DFT results

With GGA-PBEsol, we obtain for a Mg(Li) center (site 2 of 2) in Li2MnFeO4 [Pmm2] (Mg doping level: 12.5%) a unit-cell parameter a of 2.838 Å, a b-axis lattice constant of 4.163 Å, a c-axis length of 5.828 Å, a mean dopant-site bond length (CN = 6) of 2.046 Å and a relative change in mean atomic volume of 5.480 %.